DFT results

formula & symmetry & method & remark & formation enthalpy [eV atom⁻¹] & measured \\
\hline
Mg$_{2}$Sn$_{3}$S$_{5}$ & R$\bar{3}$m, #166 & PET-OMat-S (machine-learned potential) & - & -0.78 & - \\
KSc$_{2}$F$_{7}$ & Cmmm, #65 & r²SCAN+D3(BJ)-ATM & doubtful: it includes the strain energy of another functional's geometry & -4.09 & - \\
ordered Mg$_{0.5}$Zn$_{0.5}$Se$_{0.5}$S$_{0.5}$ & P1, #1 & DFT-r2SCAN & - & -1.16 & - \\
AuGeP & R3m, #160 & DFT-HSE06 & - & -0.13 & - \\
Ca$_{2}$Y$_{4}$SO$_{7}$ & R3m, #160 & WC & doubtful: it includes the strain energy of another functional's geometry & -3.24 & - \\
Cd3Zn4Se7 & R3m & DFT (LDA) & - & -0.59 & - \\
ZnIn$_{3}$PTe$_{4}$ & P1, #1 & AM05 & doubtful: it includes the strain energy of another functional's geometry & -0.31 & - \\
MgAgAlTe$_{3}$ & Cm, #8 & DFT-r2SCAN & - & -0.62 & - \\
In2Sb2S3Se3 & R3m & TM & doubtful: it includes the strain energy of another functional's geometry & -0.43 & - \\
In4AlAs4Sb & R3m & DFT-PBEsol & - & -0.18 & - \\
PtSi$_{2}$ & Pnnm, #58 & MACE-MPA-0 (machine-learned potential) & - & -0.48 & - \\
Zr$_{3}$PdPt$_{2}$Zn$_{3}$In$_{3}$ & Imm2, #44 & DFT-PBEsol & - & -0.55 & - \\
MnCo2Pd & P4mm & PET-OMat-S (machine-learned potential) & - & 0.00 & - \\
IBr$_{3}$Cl$_{4}$ & Pm, #6 & PET-OMat-S+D3(BJ) (machine-learned potential) & - & -0.45 & - \\
Mg$_{5}$ZnS$_{2}$Te$_{4}$ & P3m1, #156 & DFT-HSE06 & - & -1.09 & - \\
Sr$_{2}$AgO$_{4}$ & I4/mmm, #139 & DFT-r2SCAN & - & -1.79 & - \\
Nb$_{3}$C & Cmcm, #63 & optB86b-vdW & doubtful: it includes the strain energy of another functional's geometry & -0.17 & - \\
MgZn$_{5}$CdTe$_{7}$ & Cm, #8 & MACE-MPA-0 (machine-learned potential) & - & -0.54 & - \\
ordered In$_{0.5}$Ga$_{1.5}$SSe$_{2}$ & P1, #1 & SevenNet-0+D3(BJ) (machine-learned potential) & - & -0.61 & - \\
MgRuPb$_{2}$O$_{6}$ & C2/m, #12 & DFT-PBEsol & - & -1.41 & - \\
TiPtS$_{3}$Se & P3m1, #156 & SCAN & doubtful: it includes the strain energy of another functional's geometry & -1.00 & - \\
SrCaCd & P4/nmm, #129 & mBEEF & - & -0.25 & - \\
ordered HgS$_{0.625}$Te$_{0.375}$ & P3m1, #156 & r²SCAN+D3(BJ) & - & -0.19 & - \\
Ti2Co & I4/mmm & N12 & - & -0.30 & - \\
ordered CsSnCl$_{2.5}$I$_{0.5}$ & Amm2, #38 & DFT-HSE06 & - & -1.44 & - \\
TaWN$_{2}$ & Pmn2$_{1}$, #31 & WC & doubtful: it includes the strain energy of another functional's geometry & -0.53 & - \\
IrCo$_{4}$ & I4/m, #87 & PET-OMat-S (machine-learned potential) & - & 0.04 & - \\
CdZrO$_{3}$ & Pnma, #62 & r²SCAN+D3(BJ)-ATM & - & -2.74 & - \\
CuTlSe$_{2}$ & P$\bar{4}$m2, #115 & DFT-PBEsol & - & -0.20 & CuTlSe2 (I-42d): formation enthalpy -97.2 kJ/mol (298 K, EMF) \\
TiNbGe$_{2}$As$_{2}$ & P4mm, #99 & DFT-PBEsol & - & -0.60 & - \\
TaRuAgNi & Pmmm, #47 & SCAN & doubtful: it includes the strain energy of another functional's geometry & -0.01 & - \\
Cd2Zn5O7 & R3m & DFT-HSE06 & doubtful: it includes the strain energy of another functional's geometry & -1.34 & - \\